First-principles data

1. Cs2NaCdF6 (space group Fm-3m), +2.4% (001) biaxial strain: HSE06 lowest optical phonon frequency at Γ (imaginary shown as negative) 63.93 cm-1
2. 1T-PtS2: MACE-MPA-0+D3(BJ) (machine-learned potential) lowest optical phonon frequency at Γ (imaginary shown as negative) 276.8 cm-1